Computed values

* LiCuMnS2 (Pccm): r²SCAN density 3.56 g/cm^3, energy relative to competing phases 49 meV atom⁻¹, cohesive energy Ec 3.84 eV/atom
* SrCaPd (R3m, rhombohedral): r²SCAN density 3.67 g/cm^3, cohesive energy Ec 3.07 eV/atom, density of states at the Fermi level 0.394 per eV per atom
* La4Mn2Fe2O11 (P1, triclinic): r²SCAN density 6.55 g/cm^3, energy relative to competing phases 86 meV atom⁻¹, cohesive energy Ec 6.10 eV/atom, density of states at the Fermi level 0.12 per eV per atom
* GaCr4S8 (F-43m, cubic): r²SCAN density 3.68 g/cm^3, energy relative to competing phases 13 meV atom⁻¹, cohesive energy Ec 4.06 eV/atom, density of states at the Fermi level 0.72 per eV per atom
* Mn2CoH5Se (I4mm, tetragonal): r2SCAN+rVV10 density 4.24 g/cm^3, cohesive energy Ec 3.15 eV/atom
* GaTeI7 (Cm, monoclinic): r2SCAN+D4 density 4.24 g/cm^3, energy relative to competing phases 34 meV atom⁻¹
* LaBiCu2S4 (Pc, monoclinic): r²SCAN density 6.13 g/cm^3, cohesive energy Ec 4.22 eV/atom
* HfTaRu2 (Fm-3m, cubic), no spin: GGA-PBE density 14.13 g/cm^3, cohesive energy Ec 7.54 eV/atom, density of states at the Fermi level 0.86 per eV per atom
* CuSiB6S2 (P-1, triclinic): r2SCAN+rVV10 density 3.13 g/cm^3, cohesive energy Ec 5.48 eV/atom
* NiRe2O8 (C2/m): r2SCAN+U+rVV10 density 5.93 g/cm^3, energy relative to competing phases -98 meV atom⁻¹
* matteuccite (NaHSO4·H2O): r2SCAN+rVV10 density 2.22 g/cm^3, energy relative to competing phases -1 meV atom⁻¹, cohesive energy Ec 4.03 eV/atom; vs experimental value: density = 2100 kg/m³ (298 K)
* Au2O (Fd-3m, cubic), no spin: GGA-PBE density 6.51 g/cm^3, cohesive energy Ec 2.84 eV/atom
* EuIrGe2 (Cmcm, orthorhombic): r²SCAN density 9.91 g/cm^3, energy relative to competing phases -3 meV atom⁻¹, cohesive energy Ec 4.99 eV/atom, density of states at the Fermi level 0.73 per eV per atom
* CdSbO2F (P21/m, monoclinic): r²SCAN density 6.05 g/cm^3, cohesive energy Ec 3.75 eV/atom
* beta-tridymite SiO2 (P63/mmc, hexagonal): r²SCAN density 1.97 g/cm^3, energy relative to competing phases 24 meV atom⁻¹, cohesive energy Ec 6.45 eV/atom; vs experimental value: density = 2.19 g/cm³ (high tridymite (hexagonal, Z = 4), above 420 C, crystallographic); SiO2 (phase not stated): cohesive energy = 6.444 eV per atom (crystalline)
* YAgSn2Se4 (Cmmm, orthorhombic): r²SCAN density 6.04 g/cm^3, energy relative to competing phases 51 meV atom⁻¹, cohesive energy Ec 3.85 eV/atom, density of states at the Fermi level 0.00 per eV per atom